First-principles data

| crystal | symmetry | method | result |
|---|---|---|---|
| Fe2Lu | P63/mmc, No. 194 | r²SCAN | ρλ product along the least favorable axis 21.8 ×10⁻¹⁶ Ω m²; degree of transport spin polarisation 48 % |
| Al2Ga4Mg3 | C2/m, No. 12 | r²SCAN | ρλ product along the least favorable axis 31.5 ×10⁻¹⁶ Ω m² |
| Rh2BaSi2 | I4/mmm, No. 139 | r²SCAN | interband part of Im ε(ω) at a photon energy of 3 eV 10; interband part of Im ε(ω) at a photon energy of 5 eV 5.2 |
| KTP-type KCrPO4F | - | HSE | computed minimum direct energy gap 4.46 eV |